Simulation summary

amorphous indium gallium zinc oxide with an atomic ratio of In:Ga:Zn = 10:1:1, In atom (bonded to 5 O at 2.09 to 2.23 Å), defect-free, quenched sample 4
functional: r²SCAN with semicore states
remark: such values missed their lab check, which had only other elements; a learned potential made the glass; the sign means little, as η is near 1
quadrupole coupling C_Q of ¹¹⁵In: 155 MHz